{"compound": "otherwise clean Ge(001)-2×1 with in-plane strain ε∥ = −3.0%", "system": "reaction Cl* + H* → HCl(g) (recombinative desorption) at neighbouring atoms of two dimers in one row (Ge-Cl and Ge-H), 2.41 nm² surface cell", "method": "HSE06-D3(BJ)//r2SCAN+rVV10", "remark": "r2SCAN+rVV10 missed its lab check on barriers; a state with two lone dangling bonds may have a lower, spin-polarized form", "activation barrier [eV]": 1.27, "reverse barrier (from the adsorbed products) [eV]": 0.02, "overall barrier (largest rise from any state to a later one, desorption included) [eV]": 1.67}
{"compound": "α-cristobalite SiO2(101) terminated by 4.9 non-geminal single silanol groups per nm²", "system": "reaction O-SiPh(OMe)2* + H2O → O-Si(OH)(OMe)2* + C6H6 (co-reactant's ligand exchange; following O-H* + SiPh(OMe)3 → O-SiPh(OMe)2* + MeOH; the grafted Si is bonded to one O of the surface), 1.63 nm² surface cell", "method": "rev-vdW-DF2//r2SCAN+rVV10", "remark": "r2SCAN+rVV10 missed its lab check on barriers", "activation barrier (from the adsorbed state) [eV]": 2.02, "transition-state energy (relative to the separated reactants) [eV]": 1.35, "reverse barrier (from the adsorbed products) [eV]": 2.44}
{"compound": "β-phase Si3N4(0001) with mixed surface termination, 6.0 NH2 plus 6.0 NH per nm²", "system": "etch step (*N)SiF3 + HCOOH(g) → *NH + SiF3(OCHO)(g) (HCOOH breaking the last Si-N back bond; once the site has reacted with 2 HF), 1.50 nm² surface cell", "method": "HSE06-D3(BJ)//r2SCAN+rVV10", "remark": "r2SCAN+rVV10 missed its lab check on barriers", "activation barrier (from the adsorbed state) [eV]": 0.86, "transition-state energy (relative to the separated reactants) [eV]": 0.16, "reverse barrier (from an intermediate) [eV]": 1.14, "overall barrier (largest rise from any state to a later one, desorption included) [eV]": 0.97}
{"compound": "otherwise H-terminated Si(001)-(2×1) with a top layer of Ge", "system": "reaction AsHC(CH3)3* → AsH2* + CH2C(CH3)2(g) (β-hydride elimination; the group's β H atom goes to the As atom that bore the alkyl) at the two atoms of one dimer (Ge-AsHC(CH3)3 and Ge-H), 2.36 nm² surface cell", "method": "rev-vdW-DF2//r2SCAN+rVV10", "remark": "not checked against measurements; a lower path may exist; a structure isn't fully relaxed", "activation barrier [eV]": 2.07, "reverse barrier (from the adsorbed products) [eV]": 1.17}
{"compound": "Si46N32C26H28 model of a-SiCN:H at 21 at% H", "system": "reaction Si-H + H2O → Si-OH + H2 of one molecule with one Si-H bond, for a representative 1.49 Å bond between the Si under attack (bound to 1 H, 1 N, 2 C) and the leaving-group H (bound to 1 Si)", "method": "r2SCAN+rVV10", "remark": "barely checked against measurements; the glass is a bond-switching model; other bonds change too; this glass's gap and easiest reactions may be those of defects; probably about 0.2 eV too low, to judge by coupled cluster on molecules", "activation barrier (from the molecule's lowest state beside the bond) [eV]": 1.73}
{"compound": "H-terminated Si(001)-(2×1) except at the reaction site", "system": "reaction SiH3* + H* → SiH2* + H2(g) (elimination from an adsorbed fragment; the group's H leaves with the other site's H) at the two atoms of one dimer (Si-SiH3 and Si-H), 2.36 nm² surface cell", "method": "r2SCAN+rVV10", "remark": "not checked against measurements", "activation barrier [eV]": 2.74, "overall barrier (largest rise from any state to a later one, desorption included) [eV]": 2.74}
{"compound": "a-Al2O3 (7.2 OH/nm²)", "system": "reaction C3H9OSi* + H* → C3H10OSi at a full inhibitor layer of (diethylamino)trimethylsilane (bound by SiMe3(NEt2) + H* → SiC3H9* + C4H11N; 2.7 per nm²), 1.11 nm² supercell", "method": "ωB97M-V//r2SCAN+rVV10", "remark": "r2SCAN+rVV10 missed its lab check on layers' densities and losses; one patch of a glass that a learned potential made; the slab has a lower form", "activation barrier [eV]": 0.55, "reaction energy (to the adsorbed products) [eV]": 0.30, "reaction energy (to the separated products) [eV]": 1.49, "desorption energy of the gaseous product [eV]": 1.19}
{"compound": "a-HfO2 (6.7 OH/nm²)", "system": "reaction EtI → I* + C2H5* (EtI = iodoethane), 1.19 nm² supercell", "method": "r2SCAN+rVV10", "remark": "this method missed its lab check on barriers; one patch of a glass that a learned potential made", "activation barrier (from the adsorbed state) [eV]": 1.06, "transition-state energy (relative to the separated reactants) [eV]": 0.23}